[DFT-PBEsol] Tl2Te3 (dithallium tritelluride) in C2/c, (010) surface, 12.9 Å thick film: specific surface energy = 0.25 J/m²